bare CoSi2(111), ending in a Si-Co-Si trilayer versus amorphous Si3N4 with 4.3 NH2 and 4.3 NH per nm², initial uptake of MoF6 with no inhibitor, precursor at 10 Pa
functional: transition-state theory on rev-vdW-DF2//r2SCAN+rVV10 (no better than guessing on published processes)
remark: this method missed its lab check on sticking probabilities; first steps on ideal surfaces, not a film's selectivity; one patch of a glass that a learned potential made; the slab has a lower form; this approach missed its lab check on selectivity; uptake on CoSi2(111) may be too high
orders of magnitude in uptake-rate ratio, CoSi2(111) over Si3N4, at 250 °C: 2.2
orders of magnitude in uptake-rate ratio, CoSi2(111) over Si3N4, at 400 °C: 2.7